{"formula": "Fe2CuPt", "sg": "P4/mmm", "xc": "BEEF-vdW", "remark": "doubtful: the cell and its end members may not have kept one structure", "energy of mixing from Fe3Pt and Cu3Pt in the Pm-3m structure [meV/atom]": 12.02}